{"formula": "orthorhombic Al1 In1 Zn1 Zr1", "sg": "Pmmm, No. 47", "case": "lead-on-indium substitution, substitution level 1/8", "xc": "r²SCAN+rVV10", "substitution energy [eV]": 1.0}
{"formula": "double perovskite Ba2LuIrO6", "case": "lead-on-iridium substitution, substitution level 1/4", "xc": "r2SCAN", "substitution energy [eV]": 0.7}
{"formula": "hexagonal Mn3Sn", "case": "zinc-on-tin substitution, substitution level 1/6", "xc": "r2SCAN", "substitution energy [eV]": 0.3}
{"formula": "orthorhombic Ag7 Ga2 In2 Sn1", "sg": "Cmmm, No. 65", "case": "platinum-on-silver substitution (next to 8 Ag and 4 Sn), substitution level 1/14", "xc": "PBEsol", "substitution energy [eV]": -0.3}
{"formula": "hexagonal Ca3 N1", "sg": "P63/mcm, No. 193", "case": "oxygen-on-nitrogen substitution, substitution level 1/6", "xc": "r²SCAN+rVV10", "substitution energy [eV]": -3.4}
{"formula": "CaC2-type yttrium dicarbide", "case": "fluorine-on-carbon substitution, substitution level 1/16", "xc": "r2SCAN", "substitution energy [eV]": -2.3}
{"formula": "triclinic ordered PtSe1.6Te0.4", "sg": "P-1, No. 2", "case": "chlorine-on-selenium substitution (site 1 of 4), substitution level 1/16", "xc": "r2SCAN", "remark": "doubtful: it includes the strain energy of another functional's geometry", "substitution energy [eV]": 0.3}
{"formula": "Bi2Te3-type indium sesquitelluride", "sg": "R-3m, No. 166", "case": "tin-on-indium substitution, substitution level 1/14", "xc": "rVV10", "substitution energy [eV]": 0.1}
{"formula": "Nb2VCN2", "sg": "Pm", "case": "O substituting for C (site 1 of 2), 1 in 4", "xc": "r2SCAN", "substitution energy [eV]": -4.3}
{"formula": "Sr6TiO8", "sg": "Fm-3m", "case": "K substituting for Sr, 1 in 12", "xc": "PBEsol", "substitution energy [eV]": 4.3}
{"formula": "CaS2O6", "case": "Sc substituting for Ca in a sheet, 1 in 4", "xc": "LDA", "remark": "doubtful: it includes the strain energy of another functional's geometry", "substitution energy [eV]": 2.3}
{"formula": "D019 MoIr3", "case": "indium-on-iridium substitution, substitution level 1/18", "xc": "HSE06", "substitution energy [eV]": 1.8}
{"formula": "Hf4RhAu", "sg": "P4/mmm", "case": "Ti substituting for Hf (13-fold site), 1 in 16", "xc": "HSE06", "substitution energy [eV]": 0.2}
{"formula": "orthorhombic NaCN4H3O", "sg": "Pmma, No. 51", "case": "phosphorus-on-carbon substitution, substitution level 1/4", "xc": "r²SCAN+rVV10", "remark": "doubtful: it includes the strain energy of another functional's geometry", "substitution energy [eV]": 1.9}
{"formula": "L12 MnNi3", "case": "lithium-on-nickel substitution, substitution level 1/24", "xc": "SevenNet-0 (machine-learned potential)", "substitution energy [eV]": 0.3}
{"formula": "monoclinic C1 Cr1 N5 Nb5", "sg": "Pm, No. 6", "case": "hafnium-on-niobium substitution (site 2 of 5), substitution level 1/10", "xc": "HSE06", "remark": "not the ground state; doubtful: it includes the strain energy of another functional's geometry", "substitution energy [eV]": -1.0}
{"formula": "Fe5Co3B8", "sg": "Cm", "case": "Zn substituting for Co (site 1 of 2), 1 in 6", "xc": "PBEsol", "substitution energy [eV]": 1.6}
{"formula": "tetragonal Au2 Cu3", "sg": "P4/m, No. 83", "case": "nickel-on-gold substitution, substitution level 1/12", "xc": "MACE-MPA-0 (machine-learned potential)", "substitution energy [eV]": 0.3}
{"formula": "tetragonal Ru1 Sn4 Zn1", "sg": "I4/mcm, No. 140", "case": "manganese-on-ruthenium substitution, substitution level 1/4", "xc": "r2SCAN", "substitution energy [eV]": 1.5}
{"formula": "monoclinic ordered PbSe0.5Te0.5", "sg": "Pm, No. 6", "case": "bismuth-on-tellurium substitution (site 3 of 3), substitution level 1/6", "xc": "HSE06", "substitution energy [eV]": 1.7}
{"formula": "triclinic Ca1 Ge2 O5", "sg": "P-1, No. 2", "case": "hydrogen-on-oxygen substitution (site 1 of 5), substitution level 1/20", "xc": "WC", "remark": "doubtful: it includes the strain energy of another functional's geometry", "substitution energy [eV]": 3.7}
{"formula": "GeBi2Te4", "sg": "R-3m", "case": "Zr substituting for Bi, 1 in 8", "xc": "PET-OMAD-S (machine-learned potential)", "remark": "doubtful: it includes the strain energy of another functional's geometry", "substitution energy [eV]": -1.3}
{"formula": "Hg2OCl", "sg": "P-1", "case": "In substituting for Hg (2-fold site), 1 in 16", "xc": "r²SCAN+rVV10", "substitution energy [eV]": -0.9}
{"formula": "orthorhombic copper(II) metasilicate", "sg": "Pmma, No. 51", "case": "molybdenum-on-silicon substitution, substitution level 1/8", "xc": "rVV10", "remark": "not the ground state", "substitution energy [eV]": 3.0}